DFT results

- SiBCN (amorphous, 8 at% H, model formula Si$_{28}$B$_{24}$N$_{54}$C$_{8}$H$_{10}$), reaction B-N + H2 → B-H + H-N of one molecule with one B-N bond, single site chosen for low TS energy: bond length 1.46 Å, attacked B bound to 1 N and 2 C, leaving N bound to 1 B and 2 Si at 98° and 130° to the reacting bond: PBE0-D3(BJ) on r2SCAN+rVV10 geometries (remark: the same calculation in r2SCAN+rVV10 missed its lab check on reaction energies; the glass is a bond-switching model; this glass's gap and easiest reactions may be those of defects; the attacked bond doesn't fully break) overall reaction energy from the free gas molecule and guest-free glass to the product (negative if downhill) -0.84 eV
- monoclinic HfO2 in P21/c, vacancy on O's site, threefold O site, charge +2, no free-carrier scattering, averaged over directions: r2SCAN + T-matrix and Boltzmann transport (remark: this method missed its lab check on dopants that give free carriers; the defect's scattering is probably a little low; the host's anharmonic force constants fit less well than usual; a lower structure may have been missed; this charge state may not be the stable one) lattice thermal conductivity κ$_{L}$ (300 K, 1e17 defects/cm³) 13.0 W/(m·K), lattice component of the thermal conductivity at 300 K with 1 × 10¹⁸ defects per cm³ 13.0 W/(m·K), phonon thermal conductivity at 300 K and a defect density of 1 × 10¹⁹ cm⁻³ 12.7 W/(m·K), lattice contribution to the thermal conductivity at 300 K with 1 × 10²⁰ defects per cm³ 10.7 W/(m·K), phonon thermal conductivity at 300 K and a defect density of 1 × 10²¹ cm⁻³ 5.88 W/(m·K)
- gas-phase reaction Al(dmap)Cl2 → Al(CH3N(CH2)CH3)Cl2 + CH3CHO, dmap: 1-dimethylamino-2-propoxide: ωB97M(2)//PBE0-D3(BJ) (remark: not checked against measurements) reaction enthalpy Δ$_{r}$H at T = 298 K 274.0 kJ mol⁻¹
- O-doped GaN (P63mc, 1.39% of N sites substituted, 6.1×10²⁰ cm⁻³), periodic charge-neutral doping, pristine r2SCAN lattice constants, SOC not included: r2SCAN (remark: not checked against measurements) doping-induced valence band edge shift (aligned at the host cores) -0.036 eV, valence-band-edge spectral weight after doping 99 %, proportion of the VBM wavefunction residing on O 0.2 %, energy shift of the bottom of the conduction band on doping, with the cores of the host atoms lined up -0.102 eV, spectral weight P$_{Km}$(k) of the conduction band edge state 98 %, O character at the bottom of the conduction band 1.2 %